r²SCAN on HSE06 geometries predicts that interstitial H next to interstitial H in θ-Al2O3 [C2/m] (charge +1, spin 1/2, about C1 symmetry, nucleus: O with 1 H at 1.55 Å and 3 Al at 1.78 to 1.93 Å, 1.55 Å from the atom with the most spin) (remark: this charge is never the stable one; in a test radical the isotropic part was over 25% off the all-electron value) has a Fermi contact hyperfine coupling a_iso of ¹⁷O of -135 MHz and an electron–nuclear dipolar coupling constant T for ¹⁷O (A∥ = A_iso + 2T) of -30.6 MHz. HSE06-D3(BJ)//r²SCAN+rVV10 predicts that the reaction Al-O-H* + SiCl4 → Al-O-SiCl3* + HCl (next cycle's ligand exchange; following O-H* + AlMe3 → O-AlMe2* + CH4 and then O-AlMe2* + H2O → O-AlMe(OH)* + CH4 and then O-AlMe(OH)* + H2O → O-Al(OH)2* + CH4; the grafted Al is bonded to one O and one OH of the surface) on low-cristobalite SiO₂(101) carrying 4.9 single (Q³) SiOH groups per 100 Å² (1.63 nm² cell) (remark: the starting surface has a lower form) has a calculated thin-slab band gap including surface states before the reaction of 7.21 eV, a highest occupied level of the slab relative to the vacuum level before the reaction of -8.46 eV, an E_LUMO of the slab vs. vacuum (before the step) of -1.25 eV, a calculated electronic gap of the thin slab model with its surface states following the reaction and release of any volatile product of 7.52 eV, an energy of the slab's highest occupied state with respect to vacuum after reaction and desorption of any gaseous byproduct of -8.93 eV and a post-reaction slab LUMO (vs. vacuum, any volatile product removed) of -1.41 eV. HSE06 hybrid DFT predicts that B on Pb's site in rock-salt PbSe [Fm-3m] (remark: this method missed its lab check) has a most positive stable charge state of 1 e and a lower limit of the stable charge states of 0.00 e. rev-vdW-DF2 gives Al(CH₃CH(CH₂)CH₃)3Cl* → Al(CH₃CH(CH₂)CH₃)3* + Cl* on the Al-terminated NiAl(100) surface (remark: this method puts whole depositions too far uphill) a reaction energy relative to isolated adsorbed species, without coadsorbate interactions of -0.32 eV.